DFT results

Crystal & Space group & Case & Theory & Remark & Result \\
\hline
ordered Cd0.5Zn0.5Se & P3m1 & substitutional P impurity at the Se site (next to 3 Cd and 1 Zn), 1/18 substitution & WC & doubtful & total magnetic moment per cell 0.484 μB; largest single-site spin moment (m_max) 0.175 μB \\
L10 FeNi & - & (110) face, film 7.0 angstroms in thickness & DFT (PBE) & - & density of states within about 0.2 eV of the Fermi energy 1.107 states/eV per atom; DOS spin polarization near EF -66.25 %; largest single-site spin moment (m_max) 2.943 μB \\
α-PtO2 & P63mc & isolated sheet, 2L & MACE-MPA-0+D3(BJ) (machine-learned potential) & - & cleaving energy 0.73 J/m2 \\
cesium palladium chloride (Cs2PdCl6) & Fm-3m & - & DFT-LDA & - & cell volume per atom 26.3 A^3/atom \\
cesium iodide (CsI) & - & (001) surface slab, ≈12 Å thick, Cs → Rb substitution at the outermost Cs sites & rSCAN & - & ionization potential 5.86 eV \\
Mg3SbAs & C2/m & - & DFT (PBE) & - & density 3.696 g cm⁻³; mean nearest-neighbour (NN) spacing 2.738 Å; lattice parameter along the a axis 15.90 Å; lattice constant b 4.483 Å; c 7.675 Å; ∠(a, c) of the conventional cell 117.7 degrees \\
hcp Ru & P63/mmc & - & DFT (PBE) & - & density of states within about 0.4 eV of the Fermi energy 0.778 states/eV per atom \\
WPBr & R3m & - & PBE+D3(BJ) & - & heat of formation -0.17 eV/atom \\